Computed values

- thermal ALD of CuAl on Al/Cu-terminated η2-CuAl(001) (axes b < c < a) from [Cu(iPr-amd)]2, then Al(CH3CH(CH2)CH3)3, doses: 10 Pa for 2 s then 100 Pa for 10 s, with 5 s purges, iPr-amd: N,N'-diisopropylacetamidinate: a mean-field microkinetic model on rev-vdW-DF2 (worse than guessing on published processes) (remark: this model missed its lab check; growth from the precursor alone may be false; the precursor already loosens a ligand as it lands; the model has no sink for the precursor's carbon, so any that stays limits growth; no growth of CuAl; that may be false, as this functional puts deposition too far uphill; the co-reactant alone keeps depositing its own metal; a gap in growth may be false, as a full layer can jam in the model) net Al growth per cycle (100 °C) 0.00 atoms/nm², net Cu growth per cycle (100 °C) 0.00 atoms/nm²
- thermal ALD of CuAl2 on Al-terminated θ-CuAl2(001) from Cu(hfac)(cod), then Al(CH3)3, then H2, doses: 10 Pa for 2 s then 100 Pa for 10 s then 100 Pa for 10 s, with 5 s purges, cod: 1,5-cyclooctadiene, hfac: hexafluoroacetylacetonate: a mean-field microkinetic model on optB88-vdW//rev-vdW-DF2 (worse than guessing on published processes) (remark: this model missed its lab check; the precursor already loosens a ligand as it lands; the model has no sink for the precursor's carbon, so any that stays limits growth; saturation is unsure, as dense layers rebuild the surface; no growth of CuAl2, with solid Al2O3 favoured; that may be false, as this functional puts deposition too far uphill) net Al growth per cycle (100 °C) 0.00 atoms/nm², net Cu growth per cycle (100 °C) 0.00 atoms/nm²